Computed values

1. Ag$_3$Ga$_2$Al$_6$ (#166): r²SCAN+SOC (remark: doubtful) density of states within about 0.4 eV of the Fermi level 0.310 states/eV per atom
2. Ta4B3Sn (P63/mmc), neutral Sn-on-Ta antisite (6-fold site), 48-atom cell: r²SCAN density of states within about 0.4 eV of the Fermi level 0.260 states/eV per atom
3. NbMo$_3$S$_4$Se$_4$, two-dimensional crystal: TASK density of states within about 0.4 eV of the Fermi level 0.269 states/eV per atom
4. TaWMo$_2$Ru$_2$Pt$_2$ (#65): HISS density of states within about 0.4 eV of the Fermi level 0.443 states/eV per atom, energy of mixing from WMoRuPt and TaMoRuPt in the Pmmm structure -1.773 meV/atom
5. HfZr$_4$N$_5$ (#139), titanium-for-zirconium substitution ($\mathrm{Ti_{Zr}}$) (site 1 of 2), with 25% titanium: r²SCAN density of states within about 0.4 eV of the Fermi level 0.356 states/eV per atom
6. Pd$_7$InBi$_2$Te$_2$ (#139), neutral indium-on-tellurium antisite ($\mathrm{In_{Te}}$), periodic cell with 24 atoms: HSE density of states within about 0.4 eV of the Fermi level 0.309 states/eV per atom
7. YPtCuGa2 (P4/nmm), Pd substituting for Pt, 1 in 6: r²SCAN density of states within about 0.4 eV of the Fermi level 0.463 states/eV per atom
8. ZrCoSi (Pnma): SG4 density of states within about 0.4 eV of the Fermi level 0.713 states/eV per atom
9. tetragonal yttrium disilicide, lanthanum-for-yttrium substitution ($\mathrm{La_{Y}}$), 1/10 substitution: AM05 density of states within about 0.4 eV of the Fermi level 0.467 states/eV per atom
10. InGa$_5$N$_4$As$_2$ (#8), neutral nitrogen-on-arsenic antisite ($\mathrm{N_{As}}$) (next to 3 Ga and 1 In), periodic cell with 36 atoms: HSE12s density of states within about 0.4 eV of the Fermi level 0.026 states/eV per atom
11. Nb$_6$MnRh (#200), neutral manganese-on-niobium antisite ($\mathrm{Mn_{Nb}}$), periodic cell with 32 atoms: r²SCAN (remark: doubtful: the cells may be in different spin or electronic states, so their differences needn't come from the stated change) density of states within about 0.4 eV of the Fermi level 0.949 states/eV per atom, spin polarisation near the Fermi level -11.95 %, net spin moment of the cell 11.8 μB, largest spin moment on one atom 3.329 μB
12. Ag3InGa3 (P63/mmc): r²SCAN density of states within about 0.4 eV of the Fermi level 0.393 states/eV per atom